| Crystal | Case | Method | Remark | Result |
|---|---|---|---|---|
| hydrogen interstitial in low-density a-InGaZnO4 with a density of 4.75 g cm⁻³ | 168-atom sample no. 2 | DD-PBE0 + transition-state theory with r²SCAN prefactors | a learned potential made the glass; the activation energy is too high, to judge by measurements | log10 D_eff [cm²/s] (T = 100 °C, EF = CBM, trapping at q = -1) -34.8; log10 D_eff [cm²/s] (T = 200 °C, EF = CBM, trapping at q = -1) -27.7; log10 D_eff [cm²/s] (T = 300 °C, EF = CBM, trapping at q = -1) -23.1; log10 D_eff [cm²/s] (T = 400 °C, EF = CBM, trapping at q = -1) -19.9 |
| oxygen vacancy in amorphous indium–gallium–zinc oxide (In:Ga:Zn atomic ratio 1:3:6) | 154-atom sample no. 1 | DD-PBE0 + transition-state theory with r²SCAN prefactors | a learned potential made the glass; not checked against measurements | log10 D_eff [cm²/s] (T = 100 °C, EF = CBM, trapping at q = 0) -39.2; log10 D_eff [cm²/s] (T = 200 °C, EF = CBM, trapping at q = 0) -30.8; log10 D_eff [cm²/s] (T = 300 °C, EF = CBM, trapping at q = 0) -25.3; log10 D_eff [cm²/s] (T = 400 °C, EF = CBM, trapping at q = 0) -21.5 |